Simulation summary

Crystal & Symmetry & Theory & Sr 4d PDOS at EF (states/eV/Sr atom) & Zn 3d PDOS at EF (states/eV/Zn atom) & Al 3p PDOS at EF (states/eV/Al atom) \\
\hline
Al2ZnSr & Cmcm, #63 & r2SCAN & 0.38 & 0.010 & 0.27 \\